Computed values

monoclinic Zr2WTiTe8 (C2/m), ultrathin sheet, 2 ML
functional: HSE06
density of states within about 0.2 eV of the Fermi level: 0.475 states/eV per atom

monoclinic K2VBr6 (C2/m)
functional: vdW-DF2
density of states within about 0.2 eV of the Fermi level: 0.541 states/eV per atom
spin polarisation near the Fermi level: 99.80 %
largest spin moment on one atom: 1.290 μB

rock-salt plutonium antimonide (001), thickness t = 12.3 Å
functional: HSE06
density of states within about 0.2 eV of the Fermi level: 0.129 states/eV per atom
spin polarisation near the Fermi level: 69.27 %
largest spin moment on one atom: 4.874 μB

tetragonal ScAgAs2 (101) (P4/nmm), thickness t = 10.7 Å
functional: HSEsol
density of states within about 0.2 eV of the Fermi level: 0.262 states/eV per atom

orthorhombic Ti3Ru3Ni2Al2 (010) (Amm2), thickness t = 6.2 Å
functional: HSE06
density of states within about 0.2 eV of the Fermi level: 0.518 states/eV per atom

orthorhombic Mg5TiIr6 (001) (Immm), thickness t = 19.5 Å
functional: r2SCAN+D3(BJ)
density of states within about 0.2 eV of the Fermi level: 0.419 states/eV per atom

orthorhombic TaPt (Pmma)
functional: HSE06
density of states within about 0.2 eV of the Fermi level: 0.652 states/eV per atom
mean Fermi velocity: 4.430 10⁵ m/s

rhombohedral PtAg3 (11-20) (R-3m), thickness t = 5.6 Å
functional: PBEsol
density of states within about 0.2 eV of the Fermi level: 0.431 states/eV per atom

tetragonal MoNi2Cu (110) (P4/mmm), thickness t = 3.7 Å
functional: PBEsol
density of states within about 0.2 eV of the Fermi level: 1.328 states/eV per atom

CaPtPdGa2 (P4/nmm), (100) surface, 6.1 Å film
functional: PBEsol
remark: doubtful
density of states within about 0.2 eV of the Fermi level: 0.390 states/eV per atom

monoclinic Hf2Nb3TiC6 (110) (C2/m), thickness t = 9.0 Å
functional: PBEsol
density of states within about 0.2 eV of the Fermi level: 0.276 states/eV per atom

tetragonal CaAu2Si2 (100) (I4/mmm), thickness t = 8.6 Å
functional: HSE12+SOC
density of states within about 0.2 eV of the Fermi level: 0.250 states/eV per atom

orthorhombic ordered Zr0.5Ti0.5PtSi (010) (Pmc21), thickness t = 14.9 Å
functional: r2SCAN
density of states within about 0.2 eV of the Fermi level: 0.540 states/eV per atom

CaPt2AlGe (P4/nmm)
functional: rMS-RPBEl
density of states within about 0.2 eV of the Fermi level: 0.560 states/eV per atom

V3Mo (Fm-3m)
functional: WC
density of states within about 0.2 eV of the Fermi level: 1.436 states/eV per atom
mean Fermi velocity: 4.162 10⁵ m/s

YAl, slab cut parallel to the (001) plane, approximately 11 Å thick, with Ga on the outermost Al sites
functional: MGGAC
density of states within about 0.2 eV of the Fermi level: 0.673 states/eV per atom